Computed values

Q: What does GGA-PBEsol give for a lone Ir atom adsorbed on Cu(100) with both in-plane lattice constants expanded by 1.5% (remark: the same calculation in r2SCAN+rVV10 missed its lab check on metal adatoms)?
A: The energy of adsorption from the free atom (negative for stable adsorption) is -5.808 eV.